Calculated properties

RPBE+U gives perovskite YCrO3 (remark: not the ground state) a highest spin magnetic moment among all atomic sites of 2.880 Bohr magnetons. As measured, it has an ordered moment of 3 μB (orthorhombic perovskite, for Cr, neutron diffraction).
DFT (r2SCAN) gives K3CoV2O8 in C2/m a highest spin magnetic moment among all atomic sites of 3.050 Bohr magnetons.
PBE+U gives Li8MnO6 in R-3 a highest spin magnetic moment among all atomic sites of 3.150 Bohr magnetons.
DFT (r2SCAN) predicts that Rb3FeSi2O7 in C2/c has a highest spin magnetic moment among all atomic sites of 4.050 Bohr magnetons.
rev-vdW-DF2 gives NiSnI6 in R3 a highest spin magnetic moment among all atomic sites of 1.167 Bohr magnetons.
PBE+U predicts that CsMnTiF6 in Imma has a highest spin magnetic moment among all atomic sites of 4.680 Bohr magnetons.
DFT (PBE) gives Ni5Ga4Ge in Cmcm a highest spin magnetic moment among all atomic sites of 0.000 Bohr magnetons.
LDA (VWN) gives spinel MgCr2S4 a highest spin magnetic moment among all atomic sites of 2.824 Bohr magnetons.